[HSE06] V_O near the a-Al₂O₃/a-InGa₃Zn₂O₈ interface, distance from interface 2 into the amorphous Al₂O₃: 0.4 Å (remark: one site in one model; one charge is only metastable; a nearby site is lower; a lower state of another sort isn't counted; includes a wider rearrangement of the stack; a lower structure may be missing; this method missed its lab check): E(+2/0) − E_V, with E_V of amorphous InGa₃Zn₂O₈ = 3.63 eV
[r2SCAN] interstitial H near the interface of amorphous HfO2 on amorphous InGa3Zn2O8, 0.6 Å into the amorphous InGa3Zn2O8 from interface 2, bonded to 1 O at charge +1, bonded to 1 Ga + 1 Hf at charge -1 (remark: one site in one model; one charge is only metastable; the glass itself may hold the carrier; the same calculation in HSE06 missed its lab check): E(+1/-1) − E_V, with E_V of amorphous InGa₃Zn₂O₈ = 2.33 eV